First-principles data

Q: What does DFT (r2SCAN) give for Mg5Pd2Ag (Pbam)?
A: The N_4d(E$_{F}$) of Pd in states/(eV·Pd atom) is 0.13 and the N_4d(E$_{F}$) of Ag in states/(eV·Ag atom) is 0.031.

Q: What does DFT (r2SCAN) give for ZnMnHf$_{2}$ (P4/mmm)?
A: The N_5d(E$_{F}$) of Hf in states/(eV·Hf atom) is 0.64, the N_3d(E$_{F}$) of Mn in states/(eV·Mn atom) is 0.96 and the N_3d(E$_{F}$) of Zn in states/(eV·Zn atom) is 0.013.

Q: What does DFT (r2SCAN) give for BiPd$_{3}$Sb (C2/m)?
A: The N_4d(E$_{F}$) of Pd in states/(eV·Pd atom) is 0.27, the N_6s(E$_{F}$) of Bi in states/(eV·Bi atom) is 0.036, the N_6p(E$_{F}$) of Bi in states/(eV·Bi atom) is 0.50, the N_5s(E$_{F}$) of Sb in states/(eV·Sb atom) is 0.082 and the N_5p(E$_{F}$) of Sb in states/(eV·Sb atom) is 0.33.

Q: What does DFT (r2SCAN) give for Ni$_{6}$MgLa$_{12}$ (Im-3)?
A: The N_5d(E$_{F}$) of La in states/(eV·La atom) is 1.05, the N_4f(E$_{F}$) of La in states/(eV·La atom) is 0.097 and the N_3d(E$_{F}$) of Ni in states/(eV·Ni atom) is 0.26.

Q: What does DFT (r2SCAN) give for Al$_{4}$FeSc$_{2}$Si$_{2}$ (I4/mmm)?
A: The N_3d(E$_{F}$) of Sc in states/(eV·Sc atom) is 0.65, the N_3d(E$_{F}$) of Fe in states/(eV·Fe atom) is 0.63, the N_3p(E$_{F}$) of Al in states/(eV·Al atom) is 0.24 and the N_3p(E$_{F}$) of Si in states/(eV·Si atom) is 0.16.

Q: What does DFT (r2SCAN) give for Ga$_{3}$Ir$_{4}$HfY$_{2}$ (P-4m2)?
A: The N_4d(E$_{F}$) of Y in states/(eV·Y atom) is 0.48, the N_5d(E$_{F}$) of Hf in states/(eV·Hf atom) is 0.52, the N_5d(E$_{F}$) of Ir in states/(eV·Ir atom) is 0.30, the N_4s(E$_{F}$) of Ga in states/(eV·Ga atom) is 0.051 and the N_4p(E$_{F}$) of Ga in states/(eV·Ga atom) is 0.32.

Q: What does DFT (r2SCAN) give for vanadium digermanide (Fddd)?
A: The N_3d(E$_{F}$) of V in states/(eV·V atom) is 0.81, the N_4s(E$_{F}$) of Ge in states/(eV·Ge atom) is 0.020 and the N_4p(E$_{F}$) of Ge in states/(eV·Ge atom) is 0.22.

Task: estimate the DFT (r2SCAN) result for Zn$_{2}$Pt$_{2}$Y (I4/mmm).
Answer: N_4d(E$_{F}$) of Y in states/(eV·Y atom) 0.58, N_5d(E$_{F}$) of Pt in states/(eV·Pt atom) 0.17 and N_3d(E$_{F}$) of Zn in states/(eV·Zn atom) 0.008

Task: estimate the DFT (r2SCAN) result for NiY$_{2}$ (Cmc2$_{1}$).
Answer: N_4d(E$_{F}$) of Y in states/(eV·Y atom) 0.99 and N_3d(E$_{F}$) of Ni in states/(eV·Ni atom) 0.37

Q: What does DFT (r2SCAN) give for Rh$_{7}$Yb$_{4}$As$_{6}$ (Im-3m)?
A: The N_5d(E$_{F}$) of Yb in states/(eV·Yb atom) is 0.30, the N_4f(E$_{F}$) of Yb in states/(eV·Yb atom) is 4.15, the N_4d(E$_{F}$) of Rh in states/(eV·Rh atom) is 0.64, the N_4s(E$_{F}$) of As in states/(eV·As atom) is 0.053 and the N_4p(E$_{F}$) of As in states/(eV·As atom) is 0.27.

Task: estimate the DFT (r2SCAN) result for Pd$_{3}$Si (I-4).
Answer: N_4d(E$_{F}$) of Pd in states/(eV·Pd atom) 0.30 and N_3p(E$_{F}$) of Si in states/(eV·Si atom) 0.40

Q: What does r²SCAN+rVV10 give for Bi$_{4}$Pd$_{3}$RhBa$_{2}$ (P-4m2)?
A: The N_5d(E$_{F}$) of Ba in states/(eV·Ba atom) is 0.53, the N_4d(E$_{F}$) of Rh in states/(eV·Rh atom) is 1.10, the N_4d(E$_{F}$) of Pd in states/(eV·Pd atom) is 0.31, the N_6s(E$_{F}$) of Bi in states/(eV·Bi atom) is 0.044 and the N_6p(E$_{F}$) of Bi in states/(eV·Bi atom) is 0.56.

Task: estimate the r²SCAN+rVV10 result for PtLaTe (C2/m).
Answer: N_5d(E$_{F}$) of La in states/(eV·La atom) 0.044, N_4f(E$_{F}$) of La in states/(eV·La atom) 0.010, N_5d(E$_{F}$) of Pt in states/(eV·Pt atom) 0.023, N_5s(E$_{F}$) of Te in states/(eV·Te atom) 0.00 and N_5p(E$_{F}$) of Te in states/(eV·Te atom) 0.022

Task: estimate the r²SCAN+rVV10 result for Ce$_{3}$TlRb$_{3}$Se$_{8}$ (R-3m).
Answer: N_6s(E$_{F}$) of Tl in states/(eV·Tl atom) 0.31, N_6p(E$_{F}$) of Tl in states/(eV·Tl atom) 0.012, N_5d(E$_{F}$) of Ce in states/(eV·Ce atom) 0.073, N_4f(E$_{F}$) of Ce in states/(eV·Ce atom) 5.17 and N_4p(E$_{F}$) of Se in states/(eV·Se atom) 0.051

Task: estimate the DFT (r2SCAN) result for Ag$_{2}$Y$_{2}$Ge$_{3}$ (Cmcm).
Answer: N_4d(E$_{F}$) of Y in states/(eV·Y atom) 0.42, N_4d(E$_{F}$) of Ag in states/(eV·Ag atom) 0.045, N_4s(E$_{F}$) of Ge in states/(eV·Ge atom) 0.022 and N_4p(E$_{F}$) of Ge in states/(eV·Ge atom) 0.17

Task: estimate the DFT (r2SCAN) result for AuPdNi$_{2}$Sc$_{4}$ (R-3m).
Answer: N_3d(E$_{F}$) of Sc in states/(eV·Sc atom) 0.59, N_3d(E$_{F}$) of Ni in states/(eV·Ni atom) 0.43, N_4d(E$_{F}$) of Pd in states/(eV·Pd atom) 0.18 and N_5d(E$_{F}$) of Au in states/(eV·Au atom) 0.090

Task: estimate the DFT (r2SCAN) result for SnMn$_{4}$Ti (F-43m).
Answer: N_3d(E$_{F}$) of Ti in states/(eV·Ti atom) 1.13, N_3d(E$_{F}$) of Mn in states/(eV·Mn atom) 0.73, N_5s(E$_{F}$) of Sn in states/(eV·Sn atom) 0.041 and N_5p(E$_{F}$) of Sn in states/(eV·Sn atom) 0.27

Q: What does r²SCAN+rVV10 give for Pt2CrSe6 (C2/m)?
A: The N_5d(E$_{F}$) of Pt in states/(eV·Pt atom) is 0.16, the N_3d(E$_{F}$) of Cr in states/(eV·Cr atom) is 0.28 and the N_4p(E$_{F}$) of Se in states/(eV·Se atom) is 0.48.

Task: estimate the DFT (r2SCAN) result for ErMn2 (Cmcm).
Answer: N_5d(E$_{F}$) of Er in states/(eV·Er atom) 0.73 and N_3d(E$_{F}$) of Mn in states/(eV·Mn atom) 0.52

Q: What does r²SCAN+rVV10 give for SnBiBa$_{2}$Te$_{5}$ (Cmc2$_{1}$)?
A: The N_5d(E$_{F}$) of Ba in states/(eV·Ba atom) is 0.056, the N_6s(E$_{F}$) of Bi in states/(eV·Bi atom) is 0.005, the N_6p(E$_{F}$) of Bi in states/(eV·Bi atom) is 0.065, the N_5s(E$_{F}$) of Sn in states/(eV·Sn atom) is 0.44, the N_5p(E$_{F}$) of Sn in states/(eV·Sn atom) is 0.088 and the N_5s(E$_{F}$) of Te in states/(eV·Te atom) is 0.010.

Task: estimate the DFT (r2SCAN) result for ordered Zr$_{2.5}$Ti$_{2.5}$Ge$_{3}$ (Amm2).
Answer: N_4d(E$_{F}$) of Zr in states/(eV·Zr atom) 0.50, N_3d(E$_{F}$) of Ti in states/(eV·Ti atom) 0.93, N_4s(E$_{F}$) of Ge in states/(eV·Ge atom) 0.004 and N_4p(E$_{F}$) of Ge in states/(eV·Ge atom) 0.060

Q: What does DFT (r2SCAN) give for terbium trialuminide (R-3m)?
A: The N_5d(E$_{F}$) of Tb in states/(eV·Tb atom) is 0.41 and the N_3p(E$_{F}$) of Al in states/(eV·Al atom) is 0.21.

Q: What does DFT (r2SCAN) give for Fe2VAl (P4/mmm)?
A: The N_3d(E$_{F}$) of Fe in states/(eV·Fe atom) is 0.28, the N_3d(E$_{F}$) of V in states/(eV·V atom) is 0.45 and the N_3p(E$_{F}$) of Al in states/(eV·Al atom) is 0.026.

Q: What does DFT (r2SCAN) give for L12 PdNi$_{3}$ (Pm-3m)?
A: The N_3d(E$_{F}$) of Ni in states/(eV·Ni atom) is 1.37 and the N_4d(E$_{F}$) of Pd in states/(eV·Pd atom) is 0.48.

Q: What does DFT (r2SCAN) give for ordered ScSe$_{0.5}$S$_{0.5}$ (P6$_{3}$/mmc)?
A: The N_3d(E$_{F}$) of Sc in states/(eV·Sc atom) is 0.63, the N_4p(E$_{F}$) of Se in states/(eV·Se atom) is 0.032 and the N_3p(E$_{F}$) of S in states/(eV·S atom) is 0.020.

Task: estimate the DFT (r2SCAN) result for PtHf (Pnma).
Answer: N_5d(E$_{F}$) of Hf in states/(eV·Hf atom) 0.75 and N_5d(E$_{F}$) of Pt in states/(eV·Pt atom) 0.11

Task: estimate the DFT (r2SCAN) result for AuZn11In (C2/m).
Answer: N_5d(E$_{F}$) of Au in states/(eV·Au atom) 0.059, N_3d(E$_{F}$) of Zn in states/(eV·Zn atom) 0.007, N_5s(E$_{F}$) of In in states/(eV·In atom) 0.11 and N_5p(E$_{F}$) of In in states/(eV·In atom) 0.24

Task: estimate the DFT (r2SCAN) result for Sc$_{8}$Te (I4/mmm).
Answer: N_3d(E$_{F}$) of Sc in states/(eV·Sc atom) 0.88, N_5s(E$_{F}$) of Te in states/(eV·Te atom) 0.008 and N_5p(E$_{F}$) of Te in states/(eV·Te atom) 0.077

Q: What does DFT (r2SCAN) give for La3Ga2 (C2/c)?
A: The N_5d(E$_{F}$) of La in states/(eV·La atom) is 0.61, the N_4f(E$_{F}$) of La in states/(eV·La atom) is 0.079, the N_4s(E$_{F}$) of Ga in states/(eV·Ga atom) is 0.018 and the N_4p(E$_{F}$) of Ga in states/(eV·Ga atom) is 0.26.

Task: estimate the DFT (r2SCAN) result for AlRh$_{4}$Hf$_{3}$ (P4/mmm).
Answer: N_5d(E$_{F}$) of Hf in states/(eV·Hf atom) 0.54, N_4d(E$_{F}$) of Rh in states/(eV·Rh atom) 0.54 and N_3p(E$_{F}$) of Al in states/(eV·Al atom) 0.28

Task: estimate the DFT (r2SCAN) result for Rh$_{2}$Ru$_{3}$Ni (P-1).
Answer: N_3d(E$_{F}$) of Ni in states/(eV·Ni atom) 1.30, N_4d(E$_{F}$) of Ru in states/(eV·Ru atom) 1.00 and N_4d(E$_{F}$) of Rh in states/(eV·Rh atom) 0.98

Task: estimate the DFT (r2SCAN) result for Ir$_{2}$Ti$_{2}$Sc (Cmcm).
Answer: N_3d(E$_{F}$) of Sc in states/(eV·Sc atom) 0.28, N_3d(E$_{F}$) of Ti in states/(eV·Ti atom) 0.67 and N_5d(E$_{F}$) of Ir in states/(eV·Ir atom) 0.36